{"formula": "Y4Te3SeS3", "sg": "C2", "xc": "PBEsol", "largest normal-mode wavenumber at the simulation cell's Brillouin-zone center [cm^-1]": 315.8}
{"formula": "Fr₂Li₂ZnCuPo₄", "sg": "C222, no. 21", "xc": "r2SCAN", "V/N [Å³ per atom]": 34.0}
{"formula": "Sr₂TiPbO₆", "sg": "Fm3̄m, no. 225", "xc": "HSE06", "theoretical minimum vertical band gap [eV]": 3.488, "hole effective mass (harmonic mean over directions) [mₑ]": 1.136}
{"formula": "B₄N₃P", "sg": "Cm, no. 8", "case": "(001) plane strained biaxially by -1.5%", "xc": "PBEsol", "theoretical bandgap energy [eV]": 0.27}